DFT results

Calculations on a substitutionally disordered alloy of Y$_x$Sc$_{1-x}$VO$_4$ (x = 0.65) (I4$_1$/a) with HSE yield a theoretical VBM–CBM gap of 4.19 eV.
Calculations on the (111) surface of Fe3Al (Fm-3m) (ending in half a plane of Fe over Fe and Al) with r²SCAN yield an E$_{surf}$ of 2.43 J m⁻².
Calculations on F on O's site in Zn4O(AsO4)2 (P21/c) (site 4e at 0.49 0.17 0.01, in the growth that favours it most) with r2SCAN with HSE06 band edges (remark: further charges may be stable) yield a ΔE$_f$(q = +1) with the Fermi energy at the VBM of -2.14 eV.
With r²SCAN, we obtain for the (110) surface plane of GdCu$_4$In (F$\bar{4}$3m) (terminated by a half-occupied layer of Cu, with GdCu$_2$In beneath) a work function of 4.10 eV.
With r2SCAN+rVV10, we obtain for the (100) surface of Mn3Sb4(N2H4)2(OH)2S8 (P-1) (ending in SbH2S over H, from the bulk band edges) an electron affinity (EA) of 3.29 eV.
Calculations on $\mathrm{Li_{i}}$ in 1T-HfSe$_2$ with HSE yield a trap level E$_t$ − E$_v$ (+1/0) of 1.16 eV and a trap depth E$_c$ − E$_t$ (+1/0) of 0.01 eV.
With r²SCAN, we obtain for the (100) surface of ZnGaON (Pca21) (ending in ZnGaON over ZnGaON, from the bulk band edges) an electron affinity (EA) of 4.36 eV.
Calculations on a potassium self-interstitial in CoSrKH6 (F-43m, cubic) (at the chemical potentials of the host's decomposition phases) with r2SCAN with HSE06 band edges yield a ΔE$_f$(q = +1) with the Fermi energy at the VBM of -2.12 eV and a ΔE$_f$(q = 0) with the Fermi energy at the VBM of 2.05 eV.
With r2SCAN with HSE06 band edges, we obtain for $\mathrm{Cl_{Se}}$ in RuPSe (P2$_1$/c) a trap level E$_t$ − E$_v$ (+1/0) of 0.45 eV, a trap depth E$_c$ − E$_t$ (+1/0) of 0.36 eV, a trap level E$_t$ − E$_v$ (0/-1) of 0.71 eV and a trap depth E$_c$ − E$_t$ (0/-1) of 0.11 eV.
With r2SCAN+rVV10, we obtain for the (011) surface of Hg3Te2Se (Imm2) (ending in half a plane of Hg over Se) a work function of 3.66 eV.
With r²SCAN, we obtain for a dilute S solute in WC-type MoN (P-6m2) (remark: it replaces N; with a chemical potential of -1.09 eV for the replaced atom) a solution enthalpy referenced to the pure solute element of 0.51 eV.
Calculations on $\mathrm{K_{Ba}}$ in Ba$_3$CdTa$_2$O$_9$ (P$\bar{3}$m1) (site 2d at 1/3 2/3 0.34) with r2SCAN with HSE06 band edges yield a number of unpaired electrons in the +1 charge state of 0.00, a number of unpaired electrons in the 0 charge state of 1 and a number of unpaired electrons in the -1 charge state of 0.00.
With HSE, we obtain for $\mathrm{Li_{Mg}}$-$\mathrm{V_{Mg}}$ in MgO (Fm$\bar{3}$m) a total magnetic moment in charge state 0 of 1 μ_B, a total magnetic moment in charge state -1 of 2 μ_B, a total magnetic moment in charge state -2 of 1 μ_B and a total magnetic moment in charge state -3 of 0 μ_B.
With r2SCAN+rVV10, we obtain for Sn2TeS6 (P-31m) a monolayer electron affinity of 4.97 eV, a layer thickness between outermost atomic planes of 2.97 Å, a strain ε of the layer when freed from the bulk of 0.0 %, an interlayer d-spacing of the bulk of 5.99 Å and a minimum interlayer atom–atom distance of 3.61 Å.
Calculations on the (010) surface of La2ScAlS6 (P21/c) (ending in S over S and La) with r²SCAN yield a mean of the two principal surface stresses (tension positive) of 0.7 N/m.
Calculations on the (10$\bar{1}$0) surface plane of BaZn(CO$_3$)F$_2$ (P6$_3$/m) (terminated by a half-occupied layer of Ba, with O beneath) with r²SCAN yield a theoretical band gap energy at the crystal face of 4.61 eV.
With HSE, we obtain for the (110) surface plane of monoclinic SiP$_2$O$_7$ (P2$_1$/c) (O-terminated, with a half-occupied layer of O, O, PO, PO, a half-occupied layer of O and O beneath, from the bulk band edges) an electron affinity (EA) of 3.81 eV.
With r2SCAN+rVV10, we obtain for a substitutionally disordered alloy of Pt$_x$Nb$_{1-x}$Se$_2$ (x = 0.857) (P$\bar{3}$m1) a volume per atom of 21.9 Å³ per atom.
With HSE, we obtain for CaBiSe$_2$F (P4/nmm) a theoretical bandgap in the monolayer limit of 1.14 eV.
Calculations on In on Ga's site next to S on O's site in β-Ga2O3 (C2/m) with HSE yield a trap level E$_t$ − E$_v$ (+2/0) of 1.58 eV and a trap depth E$_c$ − E$_t$ (+2/0) of 2.60 eV.
Calculations on Ba on Cs's site in Cs2UO2(P2O7) (Pmmn) (site 4e at 0.25 0.07 0.48, in the growth that favours it most) with r2SCAN with HSE06 band edges (remark: further charges may be stable) yield a ΔE$_f$(q = +1) with the Fermi energy at the VBM of -2.47 eV and a ΔE$_f$(q = 0) with the Fermi energy at the VBM of 0.46 eV.
Calculations on the (010) surface plane of Ba$_2$ZnO$_3$ (C2/c) (terminated by a half-occupied layer of Zn$_4$O$_2$, with Ba$_2$O$_3$ beneath, from the bulk band edges) with r²SCAN yield an electron affinity (EA) of 0.80 eV.
Calculations on the (01$\bar{1}$1) surface plane of V$_2$C (P$\bar{3}$m1) (V-terminated, with C beneath) with r²SCAN yield a work function of 4.70 eV.
With r2SCAN+rVV10, we obtain for the (01$\bar{1}$8) surface plane of As$_2$Te$_2$Se (R$\bar{3}$m) (Te-terminated, with As beneath) an E$_{surf}$ of 0.31 J m⁻².